Calculated properties

Compound & Case & Method & Remark & Result \\
\hline
amorphous Ta$_2$O$_5$ with a surface OH density of 4.7 nm⁻² & C atom (in C6H19N3OTa; bonded to 3 H and N; one of 6 alike) of the adsorbed product of the step O-Ta(NMe2)4* + H2O → O-Ta(NMe2)3(OH)* + HNMe2 (earlier: Ta(NMe2)5 binds at O-H and loses NMe2 as HNMe2), surface concentration Γ = 0.79 nm⁻² & r2SCAN ΔSCF on r2SCAN+rVV10 geometries & not checked against measurements; one small patch, and a learned potential made the glass; the surface is metastable, as it has a lower form; the product may have lower forms & shift of the C 1s binding energy relative to C bonded to 3 H and N in gaseous Ta(NMe2)5 -0.39 eV; initial-state part of the C 1s shift (relative to C bonded to 3 H and N in gaseous Ta(NMe2)5) 0.40 eV; final-state (screening) part of the C 1s shift (relative to C bonded to 3 H and N in gaseous Ta(NMe2)5) -0.79 eV \\
Ti(0001) (clean surface) & C atom (in C3H7O; bonded to H, O and 2 C) of reacted iPrOH (split into C3H7O (on Ti) and H (on Ti)), surface concentration Γ = 0.84 nm⁻² & RPBE ΔSCF on r2SCAN+rVV10 geometries & not checked against measurements; other products may be lower & core-level C 1s binding-energy shift (relative to C bonded to H, O and 2 C in gaseous iPrOH, after adding the adsorbate-free surface's work function) -1.15 eV \\
hydrogen-passivated Ge(100)-2×1 surface with a single H on every dimer atom & C atom (in C9H17N2Zr; bonded to 3 H and N; one of 4 alike) of the adsorbed product of the step Ge-H* + ZrCp(NMe2)3 → Ge-Zr(C5H5)(NMe2)2* + HNMe2, surface concentration Γ = 0.78 nm⁻² & r2SCAN ΔSCF on r2SCAN+rVV10 geometries & not checked against measurements; the product may have lower forms & C 1s core-level shift (CLS) referenced to C with 3 H and one N as bonded neighbors in an isolated ZrCp(NMe2)3 molecule -0.30 eV; initial-state part of the C 1s shift (relative to C bonded to 3 H and N in gaseous ZrCp(NMe2)3) 0.99 eV; ΔBE_fs of C 1s referenced to C bonded to 3 H and N in gaseous ZrCp(NMe2)3 -1.29 eV \\
bare Ru(0001) & C atom (bonded to H and 2 C; one of 2 alike) of intact adsorbed PhSH, coverage 0.99 per nm² & PBEsol ΔSCF on r2SCAN+rVV10 geometries & not checked against measurements; at best metastable, as a reacted form is lower & core-level C 1s binding-energy shift (relative to C bonded to H and 2 C in gaseous PhSH, a mean over 2 such atoms, after adding the adsorbate-free surface's work function) -0.45 eV \\
gaseous fluoromethane (CH3F) & C atom (bonded to 3 H and F), isolated molecule & CCSD(T) with a fixed core hole on r2SCAN+rVV10 geometries & - & ΔE$_B$(C 1s) relative to C bound to 4 H in CH$_4$(g) 2.73 eV \\
bare β-Si3N4(0001) & C atom (bonded to 3 H and C; 3.5 Å above the adsorbate-free surface's top heavy atom; one of 3 alike) of intact adsorbed SiH2(NEt2)2, coverage 0.67 per nm² & PBEsol ΔSCF on r2SCAN+rVV10 geometries & not checked against measurements; the surface is metastable, as it has a lower form; partly dissociated, with a bond stretched by over 18%; at best metastable, as a reacted form is lower & core-level C 1s binding-energy shift relative to C bonded to 3 H and C in gaseous SiH2(NEt2)2 0.57 eV \\
hydroxylated monoclinic HfO2(-111), with 2.3 terminal OH, 2.3 bridging OH and 2.3 H2O per nm² & C atom (in C6H18N3Zr; bonded to 3 H and N; one of 6 alike) of the adsorbed product of the step O-H* + Zr(NMe2)4 → O-Zr(NMe2)3* + HNMe2, coverage 0.76 per nm² & PBEsol ΔSCF on r2SCAN+rVV10 geometries & not checked against measurements; the product may have lower forms & C 1s chemical shift relative to C bonded to 3 H and N in gaseous tetrakis(dimethylamido)zirconium, averaged over 8 such atoms -0.44 eV \\
amorphous Al$_2$O$_3$ with 7.2 F atoms/nm² & C atom (bonded to 3 H and Si; C-Si 1.87 Å) of intact adsorbed SiMe2(NMe2)2, surface concentration Γ = 0.90 nm⁻² & PBEsol ΔSCF on r2SCAN+rVV10 geometries & not checked against measurements; one small patch, and a learned potential made the glass; the surface is metastable, as it has a lower form & C 1s CLS (ref.: C bonded to 3 H and 1 Si in BDMADMS gas) 2.06 eV \\
clean AlN(10$\bar{1}$0) surface & C atom (bonded to H and 2 C, and to Al of the surface; C-C 1.41 to 1.48 Å, C-surface Al 2.14 Å) of adsorbed Pt(MeCp)Me3 (with a ligand detached from its metal), surface concentration Γ = 1.08 nm⁻² & r2SCAN ΔSCF on r2SCAN+rVV10 geometries & not checked against measurements; partly dissociated, with a bond stretched by over 18% & core-level C 1s binding-energy shift (relative to C bonded to H, 2 C and Pt in gaseous Pt(MeCp)Me3, 1.41, 1.43 and 2.33 Å from its heavy neighbours) -1.15 eV; initial-state part of the C 1s shift (relative to C bonded to H, 2 C and Pt in gaseous Pt(MeCp)Me3, 1.41, 1.43 and 2.33 Å from its heavy neighbours) -0.10 eV; final-state (screening) part of the C 1s shift (relative to C bonded to H, 2 C and Pt in gaseous Pt(MeCp)Me3, 1.41, 1.43 and 2.33 Å from its heavy neighbours) -1.05 eV \\
α-cristobalite SiO2(101) with 4.9 single silanols per nm² & C atom (in C2H5Cl3W; bonded to 2 H, C and W) of the adsorbed product of the step O-WCl4* + BEt3 → O-WEtCl3* + BEt2Cl (earlier: WCl5 binds at O-H and loses Cl as HCl), coverage 0.61 per nm² & PBEsol ΔSCF on r2SCAN+rVV10 geometries & not checked against measurements; the product may have lower forms & core-level C 1s binding-energy shift (relative to C bonded to 3 H and C in gaseous BEt3) -0.54 eV \\
hydroxylated monoclinic ZrO$_2$($\bar{1}$11) surface (4.5 bridging OH/nm²) & C atom (in C6H6N; bonded to H and 2 C, and to Zr of the surface) of the adsorbed product of the step OH* + aniline → NHPh* + H2O, surface concentration Γ = 0.75 nm⁻² & PBEsol ΔSCF on r2SCAN+rVV10 geometries & not checked against measurements; the product may have lower forms & core-level C 1s binding-energy shift (relative to C bonded to H and 2 C in gaseous aniline, C-C 1.39 to 1.40 Å) -1.40 eV \\
hydroxylated anatase TiO$_2$(001) at a terminal OH coverage of 4.7 nm⁻² & C atom (in C4H8O; bonded to 3 H and C) of reacted butanal (turned into C4H9O2 (with OH from the slab, on Ti)), surface concentration Γ = 0.78 nm⁻² & HSE06 ΔSCF on r2SCAN+rVV10 geometries & not checked against measurements; the real surface's full reconstruction is left out; other products may be lower & core-level C 1s binding-energy shift (relative to C bonded to 3 H and C in gaseous butanal) -0.79 eV \\